DFT results

[DFT (PBEsol)] ordered GaP0.75As0.25 [Amm2, No. 38]: calculated energy gap = 1.04 eV; vs lab value: GaP0.75As0.25 (alloy, F-43m): band gap = 2.12 eV (300 K, indirect, single-crystal epitaxial film, optical measurement)
[GW (G0W0 from LDA)] GeSnO3 [Amm2], at 7.5 GPa: calculated energy gap = 3.18 eV
[DFT (PBEsol)] ScCrH2 [Pmmm]: distance from hydrogen to the furthest atom in its first coordination sphere = 1.980 Å
[DFT (LDA)] InPO3 [R3m], +1.5% uniaxial strain along [11-20]: calculated minimum direct energy gap = 0.967 eV